DFT results

With PBEsol, we obtain for α-SnS (Pnma) (+1.2% biaxial strain in the (010) plane) (remark: doubtful: it relaxed to a cell whose proportions differ from the given one's by over 8%) a ΔE vs. the undeformed cell of 1.244 meV/atom and an average in-plane stress (tensile positive) of 0.684 GPa.
Calculations on ordered Ga<sub>0.75</sub>Al<sub>0.25</sub>P<sub>0.5</sub>Sb<sub>0.5</sub> (R3m) (+1.2% [11-20] uniaxial strain) with PET-OMAD-S (machine-learned potential) yield a ΔE vs. the undeformed cell of 0.835 meV/atom and a uniaxial tensile stress (negative in compression) of 0.916 GPa.
With PBEsol+D3(BJ), we obtain for Ga<sub>3</sub>P<sub>2</sub>As (P3m1) ((0001) plane strained biaxially by +3%, remaining dimensions unchanged) a ΔE vs. the undeformed cell of 23.24 meV/atom and an average in-plane stress (tensile positive) of 5.574 GPa.
With MACE-MPA-0 (machine-learned potential), we obtain for Ni<sub>2</sub>PtPdGeSi (P4mm) (-2.4% [110] uniaxial strain) a ΔE vs. the undeformed cell of 4.862 meV/atom and a uniaxial tensile stress (negative in compression) of -5.051 GPa.
With MACE-MPA-0 (machine-learned potential), we obtain for PtIrPr (Imma) (-1% [100] uniaxial strain) a ΔE vs. the undeformed cell of 0.806 meV/atom and a uniaxial tensile stress (negative in compression) of -1.315 GPa.
With GAM, we obtain for FeSi-type RuSi (P213) (-1% biaxial strain in the (111) plane) a ΔE vs. the undeformed cell of 4.825 meV/atom and an average in-plane stress (tensile positive) of -5.689 GPa.
With rigid-ion Morse (force field), we obtain for rutile SnO<sub>2</sub> (-3% [001] uniaxial strain) a ΔE vs. the undeformed cell of 12.43 meV/atom and a uniaxial tensile stress (negative in compression) of -11.19 GPa.
Calculations on D0a Cu<sub>3</sub>Ti (-2% [010] uniaxial strain) with EAM (force field) yield a ΔE vs. the undeformed cell of 0.357 meV/atom and a uniaxial tensile stress (negative in compression) of -0.635 GPa.
Calculations on ordered Sn<sub>0.25</sub>Si<sub>0.125</sub>Ge<sub>0.625</sub> (Cm) ((001) plane strained biaxially by +3%, remaining dimensions unchanged) with PBEsol yield a ΔE vs. the undeformed cell of 18.96 meV/atom and an average in-plane stress (tensile positive) of 3.798 GPa.
Calculations on Al<sub>2</sub>Ga<sub>2</sub>BAs<sub>5</sub> (R3m) ((10-10)-plane biaxial strain: +1%) with GFN1-xTB (tight binding) yield a ΔE vs. the undeformed cell of 1.617 meV/atom and an average in-plane stress (tensile positive) of 1.240 GPa.
Calculations on ordered Mg<sub>0.4</sub>Zn<sub>0.6</sub>O (I4/mmm) ((001)-plane biaxial strain: +3%) with rigid-ion Morse (force field) yield a ΔE vs. the undeformed cell of 15.06 meV/atom and an average in-plane stress (tensile positive) of 8.030 GPa.
Calculations on Al<sub>2</sub>GaP<sub>2</sub>As (P3m1) ((0001) plane strained biaxially by +2.25%, remaining dimensions unchanged) with r2SCAN yield a ΔE vs. the undeformed cell of 13.32 meV/atom and an average in-plane stress (tensile positive) of 4.334 GPa.
With r2SCAN, we obtain for In3Ga4P6As (R3m) (-3% biaxial strain in the (0001) plane) a ΔE vs. the undeformed cell of 22.46 meV/atom and an average in-plane stress (tensile positive) of -5.469 GPa.
With PET-OMAD-S (machine-learned potential), we obtain for InAg<sub>2</sub>Au<sub>3</sub> (P-6m2) (shear strain of +2.25% between the [11-20] and [0001] directions) a ΔE vs. the undeformed cell of 0.869 meV/atom and a shearing stress of 0.805 GPa.
With r2SCAN, we obtain for ZnCu<sub>2</sub>SiS<sub>2</sub>Se<sub>2</sub> (Fmm2) ((001) plane strained biaxially by -3%, remaining dimensions unchanged) (remark: doubtful: two programs disagree under PBEsol) a ΔE vs. the undeformed cell of 20.58 meV/atom.
With PET-MAD-S 1.6 (machine-learned potential), we obtain for CdCu<sub>4</sub>Sc (F-43m) ((110)-plane biaxial strain: +1.2%) a ΔE vs. the undeformed cell of 2.438 meV/atom and an average in-plane stress (tensile positive) of 2.295 GPa.